The reaction HF(g) → HF(surface, split or whole) on rearranged form of amorphous InGaZnO4 with OH, after adsorbing 0.9 HF per nm² (1.16 nm² cell) was studied in HSE06//r2SCAN+rVV10 (remark: not checked against measurements; one patch of a glass that a learned potential made), where its coverage-averaged reaction energy, 0 → this coverage equals -1.23 eV.

Within rev-vdW-DF2//r2SCAN+rVV10, the reaction 1/2 H2(g) → H(surface) on H/Si(111), coverage 3.9 H nm⁻², adsorbed on the clean 2×2 adatom/rest-atom reconstruction (1.53 nm² cell) (remark: r2SCAN+rVV10 missed its lab check on metals) is found to have a coverage-averaged reaction energy, 0 → this coverage of -0.76 eV and a mean energy of reaction for raising the coverage from 2.6 per nm² to this value of -0.52 eV.

Within rev-vdW-DF2//r2SCAN+rVV10, the reaction 1/2 Cl2(g) → Cl(surface) on bare TiN(100) following chlorine adsorption, 8.4 × 10¹⁴ cm⁻² Cl added (0.71 nm² cell) (remark: not checked against measurements) is found to have a coverage-averaged reaction energy, 0 → this coverage of -2.05 eV and a mean energy of reaction for raising the coverage from 5.6 per nm² to this value of -1.56 eV.

The reaction HF(g) → HF(surface, split or whole) on initially bare AlN(10-10), after adsorbing 2.2 HF per nm² (0.93 nm² cell) was studied in HSE06//r2SCAN+rVV10 (remark: not checked against measurements), where its coverage-averaged reaction energy, 0 → this coverage equals -3.70 eV and its mean energy of reaction for raising the coverage from 1.1 per nm² to this value equals -3.93 eV.

The reaction HF(g) → F(surface) + 1/2 H2(g) on initially bare diamond(100), with symmetric dimers (2×1), after adsorbing 19.8 F per nm² (1.01 nm² cell) was studied in RPBE//r2SCAN+rVV10 (remark: r2SCAN+rVV10 missed its lab check on metals; a rebuilt layer, which a real surface needn't reach; r2SCAN+rVV10's magnetism here may be an artefact; this coverage is unstable against its neighbours, or a lower structure was missed), where its coverage-averaged reaction energy, 0 → this coverage equals 0.10 eV.

Within rev-vdW-DF2//r2SCAN+rVV10, the reaction OH(surface) + HBr(g) → Br(surface) + H2O(g) on hydroxylated monoclinic ZrO2(-111), with 4.5 bridging OH per nm², after replacing 0.8 OH per nm² by Br (1.33 nm² cell) (remark: not checked against measurements) is found to have a coverage-averaged reaction energy, 0 → this coverage of -0.66 eV.

The reaction H2O(g) → O(surface) + H2(g) on Cu(110) + 5.6 O/nm² (adsorbed on the bare surface) (0.72 nm² cell) was studied in r2SCAN+rVV10 (remark: this method missed its lab check; a rebuilt layer, which a real surface needn't reach), where its coverage-averaged reaction energy, 0 → this coverage equals 0.29 eV.

Within rev-vdW-DF2//r2SCAN+rVV10, the reaction 1/2 Cl2(g) → Cl(surface) on bare RuAl(110) following chlorine adsorption, 16.0 × 10¹⁴ cm⁻² Cl added (1.00 nm² cell) (remark: r2SCAN+rVV10 missed its lab check; a rebuilt layer, which a real surface needn't reach; r2SCAN+rVV10's magnetism here may be an artefact) is found to have a coverage-averaged reaction energy, 0 → this coverage of -1.73 eV and a mean energy of reaction for raising the coverage from 12.0 per nm² to this value of -1.23 eV.

Within r2SCAN+rVV10, the reaction O(g) → O(surface) on Al(111) + 10.9 O/nm² (adsorbed on the bare surface) (0.83 nm² cell) (remark: this method missed its lab check) is found to have a coverage-averaged reaction energy, 0 → this coverage of -7.82 eV.

The reaction HBr(g) → Br(surface) + 1/2 H2(g) on Mo(110) + 7.2 Br/nm² (adsorbed on the bare surface) (0.84 nm² cell) was studied in r2SCAN+rVV10 (remark: this method missed its lab check), where its coverage-averaged reaction energy, 0 → this coverage equals -2.35 eV.

Within r2SCAN+rVV10, the reaction OH(surface) + 1/2 F2(g) → F(surface) + 1/2 O2(g) + 1/2 H2(g) on hydroxylated monoclinic HfO$_2$(001) surface bearing 7.6 bridging OH/nm², after 5.7 OH/nm² were substituted by F (1.05 nm² cell) (remark: not checked against measurements) is found to have a coverage-averaged reaction energy, 0 → this coverage of -0.71 eV.

Within HSE06//r2SCAN+rVV10, the reaction 1/2 Cl2(g) → Cl(surface) on (10$\bar{1}$0)-oriented β-phase Si$_3$N$_4$, starting from a bare surface, with 9.1 adsorbed Cl per square nanometer (1.32 nm² cell) (remark: not checked against measurements; a rebuilt layer, which a real surface needn't reach) is found to have a coverage-averaged reaction energy, 0 → this coverage of -1.50 eV and a mean energy of reaction for raising the coverage from 6.0 per nm² to this value of -0.31 eV.